Simulation summary

At the r2SCAN level, Ba2H3Br (P-3m1) (remark: doubtful) shows a direction-averaged hole mass mh (harmonic mean) of 0.428 m0.
According to PBEsol, GeSi3C3Sn (P3m1) (ε_[0001] = -3%, uniaxial) (remark: doubtful) has a strain energy per atom of 9.851 meV per atom.
According to PBEsol, GaCo3 (Pm-3m) (biaxially strained by -2% in the (001) plane) has a total magnetic moment per atom of 0.97 μB per atom.
According to LDA, C2H4N2O2 (P21/c) (at 6 GPa) has a conduction-band effective mass of 1.13 m0.
At the PBEsol level, lonsdaleite (carbon) shows a lowest q = 0 optical phonon frequency ν_opt (minus sign if imaginary) of 523.1 1/cm.
According to PBEsol, Hf2LaKO6 (Amm2) (at 5 GPa) has a largest K–ligand distance in the first coordination shell of 3.070 Å and a volume change of -2.887 %.
According to r²SCAN+D3(BJ), W2Mo2S5Te3 (P3m1) (-2.4% uniaxial strain along [11-20]) has an a of 3.288 Å, a c-axis lattice parameter of 26.06 Å, a ρ of 7.615 g/cm³, an average nearest-neighbour interatomic distance of 2.478 Å, a smallest first-neighbour distance of tungsten of 2.404 Å and a largest W–ligand distance in the first coordination shell of 2.713 Å.
According to PET-OMat-S (machine-learned potential), FeZr3Se6 (R-3) has a volume per atom of 22.7 Å³/atom.